DFT results

- AlSbO3 in R-3: r2SCAN+rVV10 (remark: without LO-TO splitting) maximum zone-center phonon frequency (no LO-TO splitting) 785 cm-1
- tetragonal AgIn2NaTe4 in I-4, #82: Slack's formula on r2SCAN+rVV10's elastic constants κL (Slack, 300 K) 0.3 W m-1 K-1
- orthorhombic O4TiV in P2_12_12_1, #19: HSE06 calculated smallest direct gap 2.21 eV, ρ 5.04 g cm⁻³
- monoclinic Al(OH)2Br·2H2O in C2/c, #15: r2SCAN+rVV10 calculated smallest direct gap 5.45 eV
- trigonal Ga2HLa in P3m1, #156, element: H: PBE average hydrogen binding energy Eb 0.29 eV/atom, volume change upon hydrogen uptake relative to the hydrogen-free structure -0.4 %, ΔE vs. competing phases (all H extracted) -67 meV per atom, abs(ΔV/V_empty) on insertion of its H 0.4 %, average H binding energy 0.29 eV
- hexagonal As3CaRh6Te in P-6m2, #187: PBEsol ρ 9.53 g cm⁻³, DOS at EF 0.55 per eV per atom
- Y3Co4 in Cmcm: PBE ρ 6.47 g cm⁻³, energy above the convex hull of competing phases 1 meV per atom, atomisation energy per atom 4.86 eV/atom, DOS at EF 0.83 per eV per atom
- Na5InO4 in Fmmm, no spin: r²SCAN E_f -1.39 eV/atom